DFT results

LDA run on rutile TiO2 with 2 Ti replaced by Ga and 1 oxygen vacancy in a supercell of 8 formula units, film orientation: (101), in-plane lattice: clamped to MoO2, space group: P1, configuration: lowest in energy found, axes: ideal rutile cell (remark: not checked against measurements; for one orientation of the dopants; undoped rutile TiO2 comes out much too soft; includes local shifts around the defects) finished: mean Ti polar displacement ⟨u_a⟩ = 0.077 Å, site-averaged Ti polar displacement δ_b = 0.042 Å, c component of the average Ti polar displacement = 0.086 Å, point-charge polarization with formal ionic charges = 13.8 μC/cm²